Computed values

At the r2SCAN+D3 level, pyrochlore Y₂Ti₂O₇ (Fd3̄m) (remark: the highest of several) shows a LO phonon at Γ of 739 cm⁻¹.

According to DFT-r2SCAN, ilmenite-type CoTiO₃ (remark: the highest of several in any direction; with HSE06's ε∞) has a LO phonon at Γ of 777 cm⁻¹.